Relaxed structures from a DFT study of these cases:
- an N vacancy with added H near the interface of Si3N4 on Si(001)
- an N vacancy near the interface of Si3N4 on Si(001)

They can include metastable forms and reference structures, such as a clean host or a free molecule. Learned potentials proposed many of the starting structures, and made any amorphous part.

A periodic cell (H19N71Si163), relaxed in r2SCAN:
253
Lattice="11.5491 0 0 0 11.5491 0 0.5542 0.4135 28.1478" pbc="T T T"
N 6.864 3.541 0.029
Si 6.582 8.959 0.044
N 11.407 5.019 0.08
N 6.569 10.649 0.12
H 0.117 5.982 0.263
N 4.043 3.936 0.462
N 4.166 0.235 0.57
Si 9.732 0.463 0.799
Si 9.935 4.554 0.984
Si 9.74 8.475 0.962
Si 2.483 3.464 1.141
Si 5.644 3.806 1.217
Si 2.555 11.527 1.235
Si 2.819 7.731 1.322
Si 5.654 11.424 1.414
Si 5.218 7.841 1.539
Si 9.971 2.37 2.226
Si 2.127 5.67 2.341
Si 9.777 6.394 2.371
Si 5.886 5.816 2.51
Si 9.639 10.207 2.48
Si 5.993 1.925 2.582
Si 2.166 9.643 2.572
Si 2.264 1.811 2.703
Si 5.717 9.683 2.927
Si 8.034 2.165 3.731
Si 0.185 6.059 3.703
Si 0.2 2.149 3.796
Si 7.875 6.055 3.77
Si 0.102 9.887 3.769
Si 3.964 5.777 3.889
Si 7.827 9.851 3.95
Si 4.141 1.934 4.057
Si 3.839 9.737 4.219
Si 0.175 4.112 5.114
Si 7.922 4.083 5.12
Si 0.16 7.929 5.145
Si 0.158 0.224 5.2
Si 7.886 0.27 5.229
Si 7.845 7.889 5.243
Si 4.037 3.931 5.303
Si 3.94 7.704 5.322
Si 3.995 0.124 5.496
Si 9.818 4.06 6.522
Si 9.799 0.178 6.606
Si 2.051 4.033 6.568
Si 6.009 4.032 6.564
Si 2.009 7.849 6.619
Si 5.92 7.838 6.604
Si 9.799 7.861 6.557
Si 2.003 0.202 6.695
Si 6.001 0.185 6.689
Si 9.795 2.15 7.922
Si 9.796 5.95 7.942
Si 5.961 2.146 7.985
Si 2.021 2.154 7.991
Si 2.034 5.933 7.964
Si 5.949 5.93 7.966
Si 2.047 9.768 7.984
Si 5.953 9.755 7.982
Si 9.788 9.768 7.959
Si 7.891 2.146 9.324
Si 3.988 2.153 9.301
Si 7.868 5.945 9.319
Si 11.691 5.931 9.346
Si 3.985 5.955 9.291
Si 7.864 9.736 9.348
Si 3.997 9.773 9.315
Si 11.667 2.148 9.356
Si 11.694 9.744 9.363
Si 3.988 0.185 10.604
Si 7.867 0.179 10.613
Si 11.687 0.174 10.639
Si 3.967 4.068 10.688
Si 7.859 4.062 10.723
Si 3.986 7.842 10.706
Si 7.846 7.814 10.747
Si 11.687 4.057 10.75
Si 11.7 7.814 10.758
Si 5.921 0.219 11.928
Si 2.074 0.196 11.97
Si 5.886 4.088 12.042
Si 9.769 11.667 11.985
Si 2.078 4.069 12.109
Si 9.772 4.064 12.107
Si 2.091 7.823 12.134
Si 5.887 7.824 12.105
Si 9.767 7.775 12.118
Si 5.841 2.13 13.307
Si 9.765 2.054 13.291
Si 2.041 9.847 13.346
Si 5.946 9.865 13.282
Si 2.094 2.091 13.371
Si 9.769 9.748 13.366
Si 2.103 5.918 13.614
Si 5.853 5.907 13.566
Si 9.774 5.911 13.609
Si 7.797 2.038 14.539
Si 11.679 1.997 14.631
Si 4.019 10.002 14.585
Si 7.83 9.73 14.68
Si 11.676 9.744 14.733
Si 3.986 2.182 14.788
Si 7.778 5.856 14.932
Si 11.73 5.922 15.012
Si 3.994 5.904 15.118
Si 7.795 11.723 15.906
Si 4.103 8.188 15.973
Si 11.595 11.679 16.049
Si 3.961 0.274 16.125
Si 7.798 3.758 16.099
Si 11.66 3.782 16.119
Si 7.782 7.873 16.163
Si 11.823 7.965 16.291
Si 3.941 3.772 16.584
H 9.608 9.799 17.108
Si 9.62 0.662 17.277
Si 9.724 3.151 17.292
Si 9.738 8.321 17.363
Si 2.374 8.636 17.426
Si 1.95 11.735 17.41
Si 5.973 11.678 17.375
Si 5.892 8.482 17.454
Si 6.105 3.219 17.681
Si 1.746 3.264 17.747
N 6.036 10.101 18.175
N 2.161 10.219 18.272
N 6.229 1.548 18.48
N 1.535 1.587 18.475
N 2.799 7.345 18.55
N 5.658 7.294 18.709
H 6.432 6.65 18.833
N 9.735 3.996 18.895
H 11.639 7.072 18.918
H 6.789 10.046 18.87
N 6.57 4.285 19.008
N 1.307 4.48 18.967
Si 4.211 6.702 19.392
N 11.244 9.718 19.435
N 4.029 4.95 19.499
Si 9.202 11.557 19.517
Si 1.381 7.346 19.567
Si 9.888 8.812 19.641
Si 8.171 4.132 19.701
Si 11.287 4.217 19.757
Si 1.251 10.102 19.805
Si 7.193 1.269 19.95
Si 0.648 1.288 20.018
N 10.516 0.83 20.241
N 8.721 10.025 20.171
Si 5.342 4.032 20.333
Si 2.448 4.863 20.272
N 0.424 2.859 20.638
N 1.822 8.734 20.556
N 7.661 2.747 20.71
N 1.774 6.319 20.843
N 1.555 11.534 20.817
H 10.156 1.502 20.923
H 4.01 10.132 20.852
N 9.315 7.768 21.008
N 8.379 5.107 21.118
H 6.096 8.622 21.111
N 4.234 7.077 21.183
N 10.95 5.051 21.275
N 6.2 0.644 21.531
Si 2.667 7.676 21.531
H 6.542 5.591 21.619
Si 8.348 9.157 21.619
Si 9.622 6.181 21.69
N 3.091 4.346 21.82
N 5.785 4.927 21.761
N 6.607 9.198 21.782
N 4.058 10.492 21.804
Si 4.987 2.01 22.036
Si 11.248 3.472 22.034
Si 8.294 3.654 22.033
H 7.023 0.891 22.114
N 3.274 1.618 22.238
Si 4.313 5.641 22.223
Si 2.687 11.52 22.161
Si 5.7 10.544 22.325
N 9.763 2.768 22.364
H 11.619 8.741 22.414
Si 2.521 3.083 22.822
H 11.064 11.459 22.785
N 11.35 7.993 23.044
N 2.478 8.079 23.109
N 0.833 3.002 23.195
N 8.967 9.53 23.247
N 9.334 6.424 23.441
N 8.026 3.831 23.741
N 8.22 0.945 23.822
N 5.488 2.072 23.771
Si 9.86 8.093 23.829
N 2.15 10.873 23.765
N 10.912 11.51 23.793
Si 9.116 2.423 23.904
N 4.232 5.936 23.921
Si 1.154 7.447 23.913
N 6.061 10.857 24.006
N 1.379 5.798 24.079
H 4.468 7.923 24.244
Si 9.248 11.07 24.169
Si 2.71 9.272 24.289
N 3.091 3.512 24.363
Si 6.593 0.91 24.468
H 0.601 5.296 24.492
Si 8.427 5.351 24.504
Si 2.837 5.194 24.738
N 4.348 8.841 24.662
Si 0.833 11.539 24.749
Si 12 2.736 24.828
N 7.061 6.307 24.891
Si 4.489 2.803 25.048
Si 5.513 5.641 25.019
N 10.289 2.504 25.069
N 1.448 8.458 25.306
Si 5.594 9.773 25.294
N 1.316 1.485 25.516
N 10.135 8.411 25.553
N 5.255 4.138 25.788
N 8.823 10.852 25.846
N 11.964 4.082 25.881
N 9.142 4.891 26.03
N 11.923 10.724 26.131
N 6.595 1.029 26.196
N 3.949 1.726 26.287
Si 10.328 3.721 26.252
N 7.007 8.847 26.273
Si 11.701 9.047 26.251
Si 8.848 9.235 26.347
Si 6.784 7.081 26.448
N 2.826 5.333 26.477
N 4.777 10.583 26.521
N 5.208 6.52 26.57
Si 2.329 1.717 26.922
Si 8.024 0.398 27.037
Si 5.051 0.64 27.003
H 4.064 10.04 26.991
Si 1.428 4.57 27.148
Si 4.453 5.062 27.068
H 10.302 3.253 27.634
Si 8.598 5.088 27.694
N 7.81 6.592 27.691
Si 12.021 11.085 27.813
N 9.057 1.34 27.897
N 2.073 3.177 27.922
H 2.994 8.328 28.038
N 11.628 9.259 28.018
N 2.061 11.887 27.98
H 7.759 2.987 28.125
H 8.406 7.32 28.073
N 8.864 9.015 28.056

A periodic cell (H19N71Si163), relaxed in r2SCAN:
253
Lattice="11.5491 0 0 0 11.5491 0 0.5542 0.4135 28.1478" pbc="T T T"
N 6.859 3.522 0.039
Si 6.591 8.943 0.048
N 11.413 5.017 0.079
N 6.589 10.633 0.139
H 0.086 5.995 0.225
N 4.042 3.917 0.459
N 4.174 0.228 0.563
Si 9.732 0.457 0.801
Si 9.948 4.538 0.991
Si 9.757 8.461 0.974
Si 2.479 3.465 1.142
Si 5.638 3.795 1.223
Si 2.567 11.526 1.234
Si 2.82 7.735 1.32
Si 5.657 11.414 1.411
Si 5.216 7.841 1.545
Si 9.976 2.363 2.23
Si 2.127 5.676 2.338
Si 9.783 6.384 2.376
Si 5.88 5.814 2.51
Si 9.638 10.205 2.481
Si 5.991 1.917 2.586
Si 2.166 9.647 2.572
Si 2.268 1.812 2.703
Si 5.711 9.683 2.933
Si 8.034 2.173 3.73
Si 0.189 6.065 3.705
Si 0.205 2.155 3.798
Si 7.872 6.061 3.766
Si 0.101 9.899 3.769
Si 3.959 5.787 3.889
Si 7.823 9.859 3.948
Si 4.14 1.943 4.06
Si 3.833 9.749 4.222
Si 0.175 4.121 5.114
Si 7.918 4.095 5.117
Si 0.157 7.942 5.141
Si 0.157 0.235 5.204
Si 7.882 0.28 5.226
Si 7.839 7.9 5.238
Si 4.032 3.943 5.302
Si 3.933 7.716 5.322
Si 3.988 0.136 5.498
Si 9.814 4.079 6.517
Si 9.793 0.197 6.604
Si 2.049 4.05 6.569
Si 6.003 4.053 6.559
Si 2.003 7.869 6.618
Si 5.913 7.86 6.598
Si 9.793 7.881 6.55
Si 1.998 0.223 6.7
Si 5.996 0.204 6.685
Si 9.787 2.172 7.916
Si 9.788 5.974 7.933
Si 2.017 2.178 7.996
Si 5.952 2.169 7.976
Si 2.026 5.954 7.962
Si 5.94 5.955 7.957
Si 2.04 9.789 7.985
Si 5.946 9.777 7.978
Si 9.781 9.788 7.955
Si 3.987 2.186 9.302
Si 7.88 2.178 9.313
Si 3.978 5.987 9.286
Si 7.858 5.977 9.305
Si 11.68 5.96 9.339
Si 3.99 9.802 9.313
Si 7.856 9.765 9.343
Si 11.655 2.179 9.352
Si 11.685 9.772 9.361
Si 3.982 0.216 10.602
Si 7.852 0.216 10.601
Si 11.677 0.208 10.633
Si 3.963 4.108 10.684
Si 7.84 4.098 10.706
Si 11.663 4.092 10.744
Si 7.837 7.842 10.738
Si 3.979 7.874 10.704
Si 11.695 7.843 10.753
Si 5.914 0.255 11.928
Si 2.063 0.241 11.963
Si 5.882 4.137 12.043
Si 9.753 11.719 11.969
Si 2.06 4.114 12.084
Si 9.738 4.108 12.097
Si 9.758 7.807 12.106
Si 2.085 7.862 12.133
Si 5.883 7.859 12.101
Si 9.728 2.104 13.285
Si 5.813 2.175 13.296
Si 9.759 9.793 13.329
Si 2.047 9.896 13.338
Si 5.943 9.896 13.281
Si 2.069 2.149 13.35
Si 2.094 5.947 13.601
Si 5.849 5.959 13.578
Si 9.746 5.95 13.606
Si 7.758 2.083 14.539
Si 11.651 2.084 14.607
Si 4.023 10.047 14.587
Si 7.843 9.772 14.668
Si 11.657 9.82 14.689
Si 3.953 2.251 14.767
Si 7.767 5.933 14.97
Si 11.711 5.942 14.98
Si 3.98 5.932 15.111
Si 7.772 11.749 15.895
Si 4.07 8.209 15.953
Si 11.56 11.764 15.997
Si 3.96 0.353 16.094
Si 7.77 3.808 16.095
Si 11.667 3.834 16.146
Si 7.79 7.975 16.224
Si 11.771 8.003 16.192
Si 3.952 3.811 16.599
Si 9.591 0.753 17.238
Si 9.695 3.213 17.27
Si 2.264 8.649 17.325
H 9.74 9.881 17.294
Si 1.927 11.791 17.324
Si 9.787 8.379 17.408
Si 5.843 8.568 17.444
Si 5.966 11.755 17.375
Si 6.134 3.211 17.717
Si 1.783 3.314 17.771
N 2.003 10.249 18.142
N 5.919 10.188 18.169
N 1.62 1.621 18.429
N 6.316 1.552 18.508
N 2.572 7.373 18.477
H 11.496 6.564 18.728
N 5.504 7.462 18.73
N 9.67 3.995 18.904
H 5.249 10.185 18.942
N 6.546 4.338 19.017
N 1.27 4.456 19.036
H 6.314 7.082 19.209
N 3.907 5.074 19.412
Si 4.059 6.827 19.37
Si 1.066 7.287 19.375
Si 9.239 11.544 19.473
Si 8.133 4.194 19.71
Si 10.115 8.622 19.726
Si 11.242 4.149 19.761
N 11.855 8.819 19.816
Si 1.615 10.029 19.837
N 10.864 0.294 19.95
Si 0.787 1.219 19.942
Si 7.16 1.109 20.078
Si 5.182 4.155 20.222
N 9.128 9.974 20.211
Si 2.363 5.028 20.281
N 2.887 9.131 20.446
N 11.816 2.709 20.551
N 7.599 2.741 20.741
N 1.69 6.564 20.769
H 6.293 8.959 20.805
H 10.986 11.268 20.775
N 1.672 11.498 20.819
H 6.572 2.942 20.889
N 9.354 7.678 21.015
H 3.599 9.738 20.95
N 8.389 5.072 21.167
N 4.229 7.007 21.186
N 10.967 4.957 21.293
N 6.121 0.635 21.415
Si 2.758 7.797 21.449
H 6.452 5.611 21.594
Si 8.46 9.158 21.609
N 6.744 9.341 21.635
N 5.737 4.896 21.715
Si 9.666 6.121 21.744
N 2.991 4.436 21.786
Si 11.213 3.326 21.996
Si 4.993 1.836 22.055
Si 8.329 3.636 22.093
N 4.141 10.579 22.137
N 3.255 1.676 22.192
Si 4.282 5.63 22.228
Si 2.792 11.531 22.247
Si 5.774 10.635 22.304
N 9.724 2.671 22.358
H 11.583 8.761 22.485
Si 2.517 3.113 22.778
H 11.062 11.512 22.84
N 11.342 7.949 23.041
N 2.435 8.18 23.019
N 0.832 2.959 23.152
N 9.011 9.485 23.263
N 9.367 6.374 23.48
N 5.47 1.984 23.777
N 8.038 3.803 23.775
N 2.116 10.928 23.812
N 10.897 11.51 23.841
N 8.256 0.922 23.895
Si 9.126 2.378 23.935
N 4.24 5.941 23.918
Si 1.19 7.472 23.883
Si 9.879 8.052 23.871
N 1.421 5.822 24.046
N 6.224 10.781 24.026
H 4.473 7.944 24.206
Si 2.745 9.335 24.235
Si 9.24 11.041 24.205
N 3.098 3.516 24.323
H 0.617 5.328 24.416
Si 6.627 0.856 24.467
Si 8.437 5.323 24.541
Si 2.848 5.194 24.735
N 4.345 8.825 24.695
Si 12.027 2.757 24.809
Si 0.818 11.555 24.789
N 7.076 6.29 24.904
Si 4.483 2.773 25.024
Si 5.52 5.634 25.019
N 10.324 2.532 25.058
N 1.47 8.484 25.271
Si 5.618 9.76 25.274
N 1.302 1.505 25.545
N 10.158 8.381 25.583
N 5.253 4.116 25.76
N 11.992 4.116 25.848
N 8.843 10.815 25.885
N 9.152 4.873 26.061
N 6.606 1.021 26.205
N 11.919 10.722 26.161
N 3.942 1.727 26.291
Si 10.368 3.729 26.253
N 7.024 8.817 26.304
Si 11.735 9.038 26.253
Si 8.867 9.201 26.378
N 2.841 5.32 26.472
Si 6.794 7.059 26.468
N 4.802 10.58 26.505
N 5.221 6.49 26.578
Si 2.325 1.72 26.935
H 4.058 10.045 26.934
Si 5.057 0.637 26.99
Si 8.029 11.932 27.044
Si 1.437 4.576 27.139
Si 4.464 5.03 27.059
H 10.388 3.249 27.634
Si 8.601 5.063 27.718
N 7.812 6.566 27.719
Si 12.027 11.074 27.836
N 9.065 1.339 27.893
N 2.065 3.183 27.93
H 2.999 8.332 28.036
N 11.65 9.241 28.033
N 2.062 11.89 27.993
H 7.747 2.966 28.128
H 8.408 7.298 28.095
N 8.875 8.984 28.084

A periodic cell (H19N71Si163), relaxed in r2SCAN:
253
Lattice="11.5491 0 0 0 11.5491 0 0.5542 0.4135 28.1478" pbc="T T T"
N 6.862 3.524 0.045
Si 6.587 8.944 0.036
N 11.416 5.014 0.1
N 6.575 10.635 0.116
H 0.11 5.983 0.271
N 4.048 3.913 0.466
N 4.172 0.218 0.557
Si 9.727 0.453 0.801
Si 9.94 4.542 0.997
Si 9.753 8.461 0.97
Si 2.486 3.456 1.151
Si 5.644 3.792 1.232
Si 2.568 11.516 1.234
Si 2.823 7.726 1.322
Si 5.658 11.41 1.404
Si 5.22 7.836 1.54
Si 9.971 2.359 2.231
Si 2.131 5.667 2.343
Si 9.78 6.386 2.38
Si 5.884 5.812 2.513
Si 9.639 10.2 2.482
Si 5.992 1.909 2.588
Si 2.169 9.638 2.573
Si 2.269 1.8 2.707
Si 5.716 9.678 2.927
Si 8.034 2.162 3.734
Si 0.189 6.057 3.707
Si 0.203 2.145 3.797
Si 7.874 6.054 3.772
Si 0.103 9.89 3.77
Si 3.964 5.779 3.893
Si 7.825 9.85 3.948
Si 4.142 1.932 4.063
Si 3.839 9.739 4.221
Si 0.175 4.111 5.115
Si 7.919 4.084 5.12
Si 0.159 7.932 5.145
Si 0.158 0.225 5.205
Si 7.884 0.269 5.229
Si 7.841 7.892 5.242
Si 4.035 3.933 5.304
Si 3.936 7.708 5.324
Si 3.991 0.124 5.5
Si 9.815 4.066 6.52
Si 9.795 0.184 6.606
Si 2.051 4.038 6.57
Si 6.005 4.04 6.562
Si 5.916 7.848 6.603
Si 2.006 7.857 6.621
Si 9.795 7.869 6.554
Si 2 0.21 6.701
Si 5.998 0.191 6.689
Si 9.788 2.158 7.919
Si 9.789 5.961 7.936
Si 2.019 2.165 7.997
Si 5.955 2.155 7.98
Si 2.029 5.941 7.964
Si 5.942 5.941 7.96
Si 2.043 9.777 7.988
Si 5.948 9.764 7.982
Si 9.782 9.775 7.958
Si 3.989 2.169 9.305
Si 7.882 2.162 9.318
Si 11.681 5.945 9.34
Si 3.981 5.97 9.289
Si 7.859 5.962 9.311
Si 3.994 9.787 9.317
Si 7.858 9.75 9.348
Si 11.658 2.164 9.354
Si 11.687 9.758 9.364
Si 3.986 0.2 10.606
Si 7.855 0.199 10.608
Si 11.679 0.192 10.635
Si 3.967 4.09 10.688
Si 7.842 4.081 10.711
Si 11.664 4.076 10.746
Si 7.838 7.827 10.744
Si 3.982 7.856 10.707
Si 11.696 7.827 10.754
Si 5.917 0.238 11.936
Si 2.066 0.221 11.964
Si 9.757 11.7 11.975
Si 2.062 4.095 12.085
Si 5.885 4.115 12.051
Si 9.741 4.089 12.102
Si 2.086 7.843 12.133
Si 5.882 7.841 12.108
Si 9.76 7.79 12.109
Si 2.073 2.128 13.348
Si 9.727 2.084 13.29
Si 5.822 2.155 13.311
Si 9.762 9.773 13.337
Si 2.048 9.874 13.338
Si 5.94 9.879 13.288
Si 2.096 5.929 13.599
Si 5.853 5.938 13.585
Si 9.749 5.934 13.609
Si 7.767 2.062 14.559
Si 11.655 2.059 14.603
Si 4.018 10.033 14.594
Si 7.842 9.754 14.671
Si 11.665 9.789 14.696
Si 3.952 2.233 14.77
Si 7.774 5.908 14.976
Si 11.715 5.918 14.982
Si 3.977 5.914 15.111
Si 7.781 11.722 15.91
Si 4.077 8.19 15.954
Si 11.563 11.738 15.992
Si 3.952 0.339 16.105
Si 7.789 3.79 16.115
Si 11.663 3.807 16.139
Si 7.794 7.953 16.22
Si 11.781 7.972 16.205
Si 3.952 3.796 16.597
Si 9.606 0.698 17.261
Si 9.717 3.178 17.296
Si 2.28 8.62 17.338
H 9.747 9.847 17.278
Si 1.911 11.778 17.339
Si 9.789 8.347 17.41
Si 5.85 8.545 17.446
Si 5.959 11.742 17.378
Si 6.124 3.218 17.712
Si 1.769 3.299 17.765
N 1.989 10.232 18.153
N 5.908 10.167 18.167
N 1.562 1.599 18.458
N 6.267 1.562 18.49
N 2.613 7.346 18.492
H 11.52 6.547 18.715
N 5.535 7.416 18.721
N 9.728 3.989 18.908
H 5.247 10.163 18.946
N 6.558 4.314 19.023
N 1.295 4.468 19.017
H 6.355 6.995 19.146
Si 4.106 6.76 19.375
Si 1.088 7.264 19.369
N 3.969 5.004 19.473
Si 9.165 11.553 19.495
Si 8.156 4.116 19.725
Si 10.112 8.611 19.727
Si 11.275 4.169 19.777
N 11.853 8.795 19.808
Si 1.586 10.011 19.839
Si 0.673 1.253 19.968
N 10.572 0.761 20.11
Si 7.142 1.208 20.07
N 9.164 9.977 20.214
Si 5.299 4.065 20.299
Si 2.394 5.004 20.276
N 2.85 9.13 20.471
N 0.432 2.796 20.648
N 7.688 2.724 20.69
N 1.709 6.541 20.767
H 6.316 9.001 20.769
N 1.587 11.5 20.807
H 3.602 9.721 20.909
H 10.314 1.205 21
N 9.344 7.679 21.021
H 2.988 1.857 21.084
N 8.386 5.058 21.162
N 4.246 7.003 21.188
N 10.973 4.995 21.301
N 6.119 0.669 21.405
Si 2.764 7.776 21.449
Si 8.468 9.169 21.6
N 6.752 9.383 21.607
H 6.521 5.527 21.679
Si 9.633 6.114 21.736
N 2.987 4.45 21.813
N 5.751 4.866 21.782
Si 5.119 1.971 21.987
Si 11.236 3.403 22.036
Si 8.306 3.579 22.04
N 3.229 1.712 22.072
N 4.137 10.596 22.101
Si 4.302 5.632 22.234
Si 2.744 11.447 22.23
Si 5.773 10.672 22.272
N 9.77 2.684 22.375
H 11.578 8.751 22.471
Si 2.476 3.196 22.826
H 11.081 11.394 22.821
N 11.342 7.953 23.047
N 2.439 8.158 23.024
N 0.824 3.007 23.214
N 9.004 9.483 23.264
N 9.359 6.372 23.478
N 5.437 1.992 23.751
N 8.041 3.787 23.75
N 2.114 10.921 23.806
N 10.9 11.497 23.817
N 8.255 0.927 23.872
Si 9.133 2.385 23.931
N 4.234 5.941 23.929
Si 1.183 7.464 23.884
Si 9.871 8.047 23.865
N 6.207 10.796 24.003
N 1.41 5.814 24.081
H 4.486 7.947 24.184
Si 2.743 9.311 24.245
Si 9.236 11.042 24.188
N 3.11 3.511 24.344
Si 6.621 0.864 24.441
H 0.617 5.332 24.493
Si 8.429 5.306 24.521
N 4.352 8.823 24.678
Si 2.852 5.204 24.756
Si 0.804 11.55 24.784
Si 12.004 2.747 24.852
N 7.072 6.282 24.896
Si 4.497 2.774 25.036
Si 5.52 5.631 25.022
N 10.308 2.505 25.09
N 1.47 8.481 25.272
Si 5.621 9.767 25.253
N 1.308 1.494 25.544
N 10.157 8.38 25.579
N 5.26 4.115 25.77
N 11.973 4.104 25.887
N 8.84 10.821 25.87
N 9.135 4.862 26.054
N 6.602 1.027 26.182
N 11.917 10.719 26.157
N 3.946 1.721 26.289
Si 10.342 3.716 26.275
N 7.024 8.819 26.288
Si 11.729 9.035 26.251
Si 8.867 9.207 26.368
N 2.841 5.313 26.488
Si 6.796 7.06 26.457
N 4.799 10.578 26.486
N 5.223 6.49 26.579
Si 2.33 1.712 26.94
H 4.077 10.03 26.936
Si 5.062 0.629 26.985
Si 8.025 11.935 27.028
Si 4.471 5.031 27.07
Si 1.434 4.568 27.162
H 10.352 3.245 27.657
Si 8.597 5.069 27.714
N 7.813 6.573 27.709
Si 12.024 11.07 27.835
N 9.057 1.331 27.893
N 2.072 3.172 27.937
H 2.999 8.322 28.038
N 11.647 9.238 28.03
N 2.063 11.88 27.992
H 7.752 2.969 28.131
H 8.411 7.304 28.086
N 8.873 8.992 28.076
